First-principles data

At the rigid-ion Morse (force field) level, BaCaTi₂O₆ (Amm2, No. 38) (-1% (001) biaxial strain) (remark: doubtful) shows a strain energy Es of 2.726 meV/atom and an avg. in-plane stress (+ = tension) of -3.661 GPa.
At the SevenNet-l3i5 (machine-learned potential) level, GaAl₃O₆ (R3, No. 146) (+2.4% biaxial (0001) strain at constant perpendicular cell length) shows a strain energy Es of 17.65 meV/atom and an avg. in-plane stress (+ = tension) of 12.39 GPa.
According to PET-OMAD-S+D3(BJ) (machine-learned potential), an isolated sheet of InGaSSe (isotropic in-plane strain of -1%) has a strain energy Es of 1.693 meV/atom and an average in-plane stress (tensile positive) of -0.913 N/m.
At the GFN1-xTB (tight binding) level, 3R-MoS₂ (+1.5% biaxial (0001) strain at constant perpendicular cell length) (remark: doubtful: it relaxed to a cell whose proportions differ from the given one's by over 8%) shows a strain energy Es of 4.763 meV/atom and an avg. in-plane stress (+ = tension) of 2.767 GPa.
According to PBEsol, Ti2N2O (Cmc21) (+2% uniaxial strain along [100], other dimensions held) has a strain energy Es of 3.577 meV/atom and a stress along the uniaxial loading direction (positive for tension) of 3.799 GPa.
At the LDA level, Pb4SnS5 (Immm) (+4.5% shear strain between [100] and [001]) shows a strain energy Es of 11.48 meV/atom and a shear stress τ of 3.319 GPa.
According to PBEsol, a sheet of PtO2 (+1.6% biaxial strain in its plane) has a strain energy Es of 7.422 meV/atom and an average in-plane stress (tensile positive) of 2.801 N/m.
At the PBEsol level, BaSrHf₂O₆ (P4/mmm, No. 123) (+1.2% uniaxial strain parallel to [001]) shows a strain energy Es of 1.877 meV/atom and a stress along the uniaxial loading direction (positive for tension) of 3.722 GPa.